- tetragonal BaTiO3(001) film (space group P4mm) between two short-circuited RuO2-terminated SrRuO3(001) electrodes, film: 21 cation layers, termination: BaO, electrodes: SrRuO3 (cubic perovskite) strained to the film, model: abrupt single-domain: PBEsol on r²SCAN+rVV10 geometries (remark: the same calculation in r2SCAN+rVV10 missed its lab check; sensitive to spin; a band edge is near the Fermi level in r2SCAN+rVV10, so carriers may spill into the film; includes any change in the interface's bonding) ferroelectric modulation of the electron barrier height (polarisation away from minus towards the electrode) 0.76 eV
- yttrium-doped tetragonal ZrO2 (space group P42/nmc) with Y on 6.25% of its cation sites and compensating vacancies on 1.56% of its O sites, εxx = εyy = 0% referred to the polar phase's (111) plane, this phase's own lowest-energy orientation, one SQS realization, Zr30Y2O63: r2SCAN (remark: not checked against measurements) short lattice constant of the pseudocubic cell 5.105 Å, intermediate pseudocubic lattice constant 5.116 Å, long-axis lattice parameter of the pseudocubic cell 5.222 Å
- solid Zn(C7H9N)2(C5H9OS)2 (C7H9N has SMILES Cc1cncc(C)c1, C5H9OS has SMILES CC(C)(C)C(=O)[S-]), molecular crystal in P-1 with Z = 2 in the primitive cell, ordered approximant of a disordered structure: rev-vdW-DF2 D_calc 1.317 g/cm^3
- Si(nPr)Cl3 adsorbed on hydroxylated monoclinic HfO2(-111), with 2.3 terminal OH and 2.3 bridging OH per nm², coverage 0.76 × 10¹⁴ cm⁻², molecular state: rev-vdW-DF2//r²SCAN+rVV10 (remark: not checked against measurements; at best metastable, as a reacted form is lower in r2SCAN+rVV10) ΔE_ads (negative means binding) -1.13 eV
- the gas-phase reaction AsH2(NiPr2) → AsH2(NHiPr) + propene: PBE0-D3(BJ) (remark: not checked against measurements) enthalpy change of the reaction at 298 K 70.0 kJ mol⁻¹, reaction entropy at 298 K and 1 bar 188 J/(mol K)
- a-InGaZnO (In:Ga:Zn = 2:1:1), O atom (bonded to 2 In and 1 Ga at 1.86 to 2.14 Å), pristine, quenched model 4: r²SCAN with semicore states (remark: such values missed their lab check; a learned potential made the glass) ¹⁷O C_Q 5.54 MHz
- gaseous PH2(CF3), name: (trifluoromethyl)phosphine: ωB97M-V//ωB97X-D3(BJ) (remark: not checked against measurements) adiabatic ionization energy 10.27 eV
- reaction H2* + F* → HF* + H* on Ru/Si-terminated CsCl-type RuSi(110): rev-vdW-DF2 H···H distance in the TS, breaking bond 0.94 Å, H···F distance in the TS geometry (bond making) 1.42 Å, imaginary frequency of the transition state (magnitude, rigid slab) 564 1/cm, q_Bader(ads) at the TS -0.54 e, zero-point energy correction to the forward activation energy -0.04 eV